Simulation summary

r²SCAN on HSE06 geometries run on alpha-Al2O3 (#167), Rh_i, charge +2, spin 1/2, about Ci symmetry, nucleus: O with 4 Al at 1.88 to 2.08 Å and 1 Rh at 2.16 Å, 2.16 Å from the atom with the most spin, mean of 2 alike (remark: in a test radical the isotropic part was over 25% off the all-electron value) finished: ¹⁷O Fermi contact term = -91.1 MHz, ¹⁷O anisotropic HFCC A_aniso (A∥ = A_iso + 2A_aniso) = -21.6 MHz
r²SCAN on HSE06 geometries run on o-HfO2 (#29), (La_Hf + H_i) complex, charge +1, spin 1/2, about C1 symmetry, nucleus: O with 1 O at 2.07 Å, 2 Hf at 2.09 to 2.11 Å and 1 La at 2.30 Å, with the most spin (remark: a lower, rearranged state exists; the electron may be partly the host's own; in a test radical the isotropic part was over 25% off the all-electron value) finished: ¹⁷O Fermi contact term = -82.3 MHz, ¹⁷O anisotropic HFCC A_aniso (A∥ = A_iso + 2A_aniso) = -80.7 MHz
HSE06 run on zircon-type HfSiO4, Mn_Hf, charge +1, spin 2, about Cs symmetry, nucleus: O with 1 Si at 1.57 Å and 1 Hf at 2.07 Å, 2.74 Å from the atom with the most spin (remark: the ground state is unsure) finished: ¹⁷O Fermi contact term = -5.65 MHz, ¹⁷O anisotropic HFCC A_aniso (A∥ = A_iso + 2A_aniso) = -5.50 MHz, oxygen-17 quadrupole coupling constant (QCC) = 3.35 MHz, EFG asymmetry parameter η = 0.85, net unpaired spin inside the atomic Voronoi polyhedron = 0.125 electrons, s contribution to the site's PAW-sphere spin magnetisation = 0.004 electrons
PBEsol on HSE06 geometries run on alpha-quartz GeO2 (#152), (F_O + v_O) complex, charge 0, spin 1/2, about C1 symmetry, nucleus: O with 2 Ge at 1.76 to 1.77 Å, 4.38 Å from the atom with the most spin (remark: this charge is never the stable one) finished: ¹⁷O Fermi contact term = -66.0 MHz, ¹⁷O anisotropic HFCC A_aniso (A∥ = A_iso + 2A_aniso) = -4.09 MHz, oxygen-17 quadrupole coupling constant (QCC) = -6.76 MHz, net unpaired spin inside the atomic Voronoi polyhedron = 0.045 electrons
PBEsol on HSE06 geometries run on MgO (Fm-3m), Ga on Mg's site next to a vacancy of O, charge 0, spin 1/2, about C4v symmetry, nucleus: O with 6 Mg at 2.10 to 2.12 Å, 3.5 Å from the atom with the most spin, mean of 4 alike finished: ¹⁷O Fermi contact term = -4.53 MHz, ¹⁷O anisotropic HFCC A_aniso (A∥ = A_iso + 2A_aniso) = -0.94 MHz, oxygen-17 quadrupole coupling constant (QCC) = -0.38 MHz, net unpaired spin inside the atomic Voronoi polyhedron = 0.007 electrons
DD-PBE0 on HSE06 geometries run on wurtzite AlN (P63mc), O on N's site next to O on N's site, charge -1, spin 1/2, about C1 symmetry, nucleus: O with 3 Al at 1.79 to 1.85 Å, part of the defect, 3.8 Å from the atom with the most spin (remark: this charge is never the stable one; rough, as it's sensitive to the k-mesh) finished: ¹⁷O Fermi contact term = -6.17 MHz, ¹⁷O anisotropic HFCC A_aniso (A∥ = A_iso + 2A_aniso) = -0.14 MHz
DD-PBE0 on HSE06 geometries run on baddeleyite (ZrO2), (Ca_Zr + v_O) complex, charge -1, spin 1/2, on the O site with 3 Zr at a mean 2.09 Å, about C1 symmetry, nucleus: O with 2 Zr at 1.99 to 2.03 Å and 1 Ca at 2.29 Å, 3.68 Å from the atom with the most spin finished: ¹⁷O Fermi contact term = -6.45 MHz, ¹⁷O anisotropic HFCC A_aniso (A∥ = A_iso + 2A_aniso) = -1.54 MHz, oxygen-17 quadrupole coupling constant (QCC) = 1.39 MHz, net unpaired spin inside the atomic Voronoi polyhedron = 0.022 electrons
r²SCAN on HSE06 geometries run on low quartz (SiO2), (Hf_Si + S_O) complex, charge -1, spin 1/2, about C1 symmetry, nucleus: O with 1 Si at 1.59 Å and 1 Hf at 1.94 Å, 1.94 Å from the atom with the most spin (remark: this charge is never the stable one; in a test radical the isotropic part was over 25% off the all-electron value) finished: ¹⁷O Fermi contact term = -11.7 MHz, ¹⁷O anisotropic HFCC A_aniso (A∥ = A_iso + 2A_aniso) = -1.58 MHz
PBEsol on HSE06 geometries run on beta-Ga2O3 (#12), (N_O + S_O) complex, charge 0, spin 1/2, on the O site with 3 Ga at a mean 1.91 Å and the O site with 3 Ga at a mean 1.87 Å, about C1 symmetry, nucleus: O with 3 Ga at 1.85 to 1.97 Å, 2.64 Å from the atom with the most spin (remark: this charge is never the stable one) finished: ¹⁷O Fermi contact term = -19.1 MHz, ¹⁷O anisotropic HFCC A_aniso (A∥ = A_iso + 2A_aniso) = -14.8 MHz, oxygen-17 quadrupole coupling constant (QCC) = 4.85 MHz, net unpaired spin inside the atomic Voronoi polyhedron = 0.090 electrons
PBEsol on HSE06 geometries run on rutile (TiO2), (Al_Ti + F_O) complex, charge +1, spin 1/2, about C1 symmetry, nucleus: O with 2 Ti at 1.90 to 1.99 Å and 1 Al at 1.92 Å, 2.67 Å from the atom with the most spin finished: ¹⁷O Fermi contact term = -2.69 MHz, ¹⁷O anisotropic HFCC A_aniso (A∥ = A_iso + 2A_aniso) = -5.53 MHz, net unpaired spin inside the atomic Voronoi polyhedron = 0.034 electrons
HSE06 run on bixbyite Y2O3, (H_i + H_i) complex, charge +1, spin 1/2, about C1 symmetry, nucleus: O with 4 Y at 2.26 to 2.33 Å and 1 H at 2.40 Å, 2.4 Å from the atom with the most spin (remark: this charge is never the stable one) finished: ¹⁷O Fermi contact term = -18.1 MHz, ¹⁷O anisotropic HFCC A_aniso (A∥ = A_iso + 2A_aniso) = -11.9 MHz, oxygen-17 quadrupole coupling constant (QCC) = -1.27 MHz, EFG asymmetry parameter η = 0.44, net unpaired spin inside the atomic Voronoi polyhedron = 0.068 electrons, s contribution to the site's PAW-sphere spin magnetisation = 0.003 electrons
DD-PBE0 on HSE06 geometries run on rutile SnO2 (P42/mnm), Al on Sn's site next to Nb on Sn's site, charge +1, spin 1/2, about Cs symmetry, nucleus: O with 1 Al at 2.03 Å and 2 Sn at 2.22 to 2.25 Å, with the most spin finished: ¹⁷O Fermi contact term = -53.0 MHz, ¹⁷O anisotropic HFCC A_aniso (A∥ = A_iso + 2A_aniso) = -129 MHz, oxygen-17 quadrupole coupling constant (QCC) = -13.0 MHz, net unpaired spin inside the atomic Voronoi polyhedron = 0.873 electrons